First-principles data

1. amorphous HfO2 initially with 6.7 OH per nm², after 0.8 per nm² of the OH were replaced with Cl, recoil ejection of HfCl from the surface, single trajectory, 14.72 eV kick to the whole HfCl group along the outward normal (6 Hf-O surface bonds, Hf 2.19 Å below the topmost atom), 1.19 nm² cell at 0 K, fragment taken as the kicked atoms with the ligands they carried, less any lost on the way: r2SCAN molecular dynamics (remark: may be off, as the trajectory didn't conserve energy well; a learned potential made the glass) magnetization inside the outgoing fragment's atomic spheres at 148.58 fs 0.00 Bohr magnetons, magnetization inside the outgoing fragment's atomic spheres at 185.18 fs 0.00 Bohr magnetons, magnetization inside the outgoing fragment's atomic spheres at 217.18 fs 0.00 Bohr magnetons, magnetization inside the outgoing fragment's atomic spheres at 251.39 fs 0.00 Bohr magnetons, magnetization inside the outgoing fragment's atomic spheres at 287.3 fs 0.00 Bohr magnetons